Calculated properties

Within PBEsol, B₃P₂Sb (space group Imm2, #44) (uniaxial [100] strain of +1.2%) is found to have a distance from B to its farthest first-shell neighbor of 2.203 angstrom and a mean transverse strain ε_trans of -0.156 %.

Within r2SCAN, B₂NP (space group Pmc2₁, #26) ((100) in-plane biaxial strain of -2.4%) is found to have a distance from B to its farthest first-shell neighbor of 1.676 angstrom and a lattice strain Δd/d_0 of the (100) planes of 0.686 %.

Within r2SCAN, AlAs₄BIn₂ (space group Amm2, #38) ((001) in-plane biaxial strain of +0.75%) is found to have a distance from B to its farthest first-shell neighbor of 2.333 angstrom and a lattice strain Δd/d_0 of the (001) planes of -0.729 %.

Within r2SCAN, β-BMo (space group Cmcm, #63) ((001) in-plane biaxial strain of -0.8%) is found to have a distance from B to its farthest first-shell neighbor of 1.851 angstrom and a lattice strain Δd/d_0 of the (001) planes of 0.580 %.